Computed values

GaN, gold atom occupying a gallium lattice site (AuGa), q = -2, w/o free-carrier scattering, directional avg. by r²SCAN + T-matrix and Boltzmann transport (remark: this method missed its lab check on dopants that give free carriers; the defect's scattering is probably a little low) → lattice thermal conductivity at 300 K for a defect concentration of 1 × 10¹⁷ cm⁻³ 238 W m-1 K-1, lattice component of the thermal conductivity at 300 K with 1 × 10¹⁸ defects per cm³ 223 W m-1 K-1, lattice thermal conductivity κ_l (300 K, 1e19 defects/cm³) 169 W m-1 K-1, lattice thermal conductivity (LTC) with 1 × 10^20 defects/cm^3 at T = 300 K 70.4 W m-1 K-1, k_L (300 K, defect conc. 1e21 cm⁻³) 19.7 W m-1 K-1
α-As2Se3, bismuth atom occupying a selenium lattice site (BiSe), 4e site, 2-fold As coordination, ⟨d⟩ = 2.45 Å by r²SCAN+rVV10 → Bi–Se nearest-neighbour bond length for charge +3 2.81 Å, off-center distance of the Bi dopant, charge state +3 0.94 Å, Bi–As nearest-neighbour bond length for charge +2 2.83 Å, off-center distance of the Bi dopant, charge state +2 0.71 Å, Bi–As nearest-neighbour bond length for charge +1 2.83 Å, off-center distance of the Bi dopant, charge state +1 0.66 Å
hydroxyl-terminated α-Al2O3(0001) (15.3 μ-OH/nm²), band of the bend of OH bonded to two Al (the 2nd highest in wavenumber of 4 such; 2 modes per cell) at the reacting site after the step O-H* + MoF6 → O-MoF5* + HF, lateral cell size 1.4 nm² by rev-vdW-DF2 (remark: such values missed their lab check in r2SCAN+rVV10; the product may have lower forms) → ω_harm (intensity-weighted mean) 836 1/cm
4H-SiC (P63mc), Mg on Si's site next to P on C's site, in its lowest form at each charge by HSE (remark: not checked against measurements) → change in defect formation energy at -1.5% volumetric strain under hydrostatic deformation, charge state 0 384 meV, change in defect formation energy at +1.5% volumetric strain under hydrostatic deformation, charge state 0 -378 meV, ΔE_form (-2% biaxial strain, (001) plane, q = 0) 1079 meV, ΔE_form (+2% biaxial strain, (001) plane, q = 0) -1081 meV, E_form(ε = -1%) − E_form(ε = 0), uniaxial σ ∥ [100], q = 0, lowest-energy orientation 192 meV, E_form(ε = +1%) − E_form(ε = 0), uniaxial σ ∥ [100], q = 0, lowest-energy orientation -243 meV
Al2O3 on (0001) Al0.25Ga0.75N, Ga atom (bonded to 3 N at 1.97 to 2.02 Å; 1.9 Å from the defect's centre; 3.4 Å into the Al0.25Ga0.75N from the interface at the Ga face (0001) of Al0.25Ga0.75N) at an N vacancy (charge 0; spin moment 1 μB; 4.0 Å into the Al0.25Ga0.75N from the interface at the Ga face (0001) of Al0.25Ga0.75N) in a stack by PBEsol ΔSCF on HSE06 geometries (remark: atoms' shifts narrowly missed their lab check; one small model of the interface; the glass has partly ordered) → Ga 2p core-level shift in the initial-state approximation, relative to the average for atoms inside the Al0.25Ga0.75N in the absence of the defect 0.25 eV, total Ga 2p BE shift minus its initial-state part (ref. mean line inside defect-free Al0.25Ga0.75N) -0.52 eV
Al3Sc (Pm-3m), L12, balanced biaxial stretching of the (111) plane (equal strains), normal direction free to relax by GGA-PBEsol → true stress averaged over the two in-plane directions at ε_biax = 0.8% 1.69 GPa, true stress averaged over the two in-plane directions at ε_biax = 2% 3.91 GPa, true stress averaged over the two in-plane directions at ε_biax = 4% 6.78 GPa, true stress averaged over the two in-plane directions at ε_biax = 6% 9.01 GPa, true stress averaged over the two in-plane directions at ε_biax = 8% 10.7 GPa, true stress averaged over the two in-plane directions at ε_biax = 10% 11.9 GPa
wet-etch reaction in which aqueous OH⁻ breaks the Si-Si bond of silicon modeled as a SiF3-SiH2OH cluster, extra explicit waters: 3, etchant: 1 M, mechanism: associative by DLPNO-CCSD(T)/CBS//B3LYP-D4 plus ωB97M-V/SMD solvation (remark: this method missed its lab check) → G_rel of the reactant complex (RC) at 25 °C, with the infinitely separated reactants set to zero -27.5 kJ mol⁻¹, Gibbs free energy of the first transition state (Si-O bond formation and H transfer) relative to the separated reactants at 25 °C -3.9 kJ mol⁻¹, ΔG(INT1, adduct) at 25 °C relative to separated reactants -74.0 kJ mol⁻¹, Gibbs energy of the second transition state relative to the separated reactants (Si-O forms, Si-Si breaks and H transfer, 25 °C) 34.7 kJ/mol, second-intermediate free energy referenced to the free reactants (bond broken, entering group bonded to the centre, 25 °C) -15.4 kJ mol⁻¹, TS3 Gibbs energy vs. free reactants (3 H transfers, 25 °C) 8.1 kJ mol⁻¹
aqueous cleavage of the Si-Si bond of SiH(OH)-Si on an edge of a ten-atom cage cut from silicon and capped with H, as on a (100) face (a cluster model of silicon) by acid hydrolysis with H3O⁺, explicit solvation by 3 extra waters, 1 molar etchant, direct channel, not via an adduct by ωB97M-V/SMD//B3LYP-D4 (remark: this method missed its lab check; probably too high, as the hydronium must stay beside the bond) → gas-phase ΔE_el part of the activation Gibbs energy at 25 °C 203.8 kJ mol⁻¹, continuum solvation term of the activation Gibbs energy ΔG‡ at 25 °C -144.7 kJ mol⁻¹, ΔZPE‡ at 25 °C 11.9 kJ mol⁻¹, thermal enthalpy term in the activation free energy at 25 °C -7.0 kJ mol⁻¹, entropy term (-TΔS) of the free energy barrier at 25 °C 68.4 kJ mol⁻¹